## methylated amorphous SiO2 (a model of SiOCH), with 2.8 Si-CH3 and 1.4 OH per nm², carrying the product of O-H* + MoO2Br2 → O-MoO2Br* + HBr, reaction MoO2Br* + H2 → MoHOBr(OH)*, 1.45 nm² cell, gas at 10 Pa
transition-state theory on ωB97M-V//r²SCAN+rVV10 results
remark: not checked against measurements; one patch of a glass that a learned potential made; the slab may have a lower form; with estimated vibrations
log10[k(250 °C)/s⁻¹] for the adsorbed precursor state reacting: -6.4

## OH-terminated amorphous Al2O3 (7.2 OH nm⁻²), reaction MoF6 → MoF5* + F* at a full inhibitor layer of (dimethylamino)trimethylsilane (bound by SiMe3(NMe2) + H* → SiC3H9* + C2H7N; 2.7 per nm²), A = 1.11 nm², P = 10 Pa
transition-state theory on rev-vdW-DF2//r²SCAN+rVV10 results
remark: not checked against measurements; one patch of a glass that a learned potential made; the slab has a lower form; with estimated vibrations
log10[k(400 °C)/s⁻¹] for the adsorbed precursor state reacting: -8.2

## amorphous Si3N4 with 4.3 NH2 and 4.3 NH per nm², reaction [C2H3O2]* + Ru(tmm)(CO)3 → [C2H3O2]Ru(tmm)(CO)2* + CO (Ru(tmm)(CO)3 = tricarbonyl(trimethylenemethane)ruthenium) at a full inhibitor layer of acetic acid (bound by AcOH + NH2* → C2H3O2* + NH3; 4.3 per nm²), less one molecule per cell,, 1.16 nm² cell, gas at 10 Pa
transition-state theory on HSE06-D3(BJ)//r²SCAN+rVV10 results
remark: not checked against measurements; an unconfirmed saddle; its edge-sharing tetrahedra may be unusually reactive; one patch of a glass that a learned potential made; the slab has a lower form; with estimated vibrations
log10[k(250 °C)/s⁻¹] for the adsorbed precursor state reacting: -3.2

## OH-terminated amorphous HfO2 (6.7 OH nm⁻²), reaction GeH4 → GeH3* + H* (with the H going to the surface's O), A = 1.19 nm², P = 10 Pa
transition-state theory on HSE06-D3(BJ)//r²SCAN+rVV10 results
remark: r2SCAN+rVV10 missed its lab check on sticking probabilities; one patch of a glass that a learned potential made; other bonds change too; with estimated vibrations
log10[k(250 °C)/s⁻¹] for the adsorbed precursor state reacting: 1.8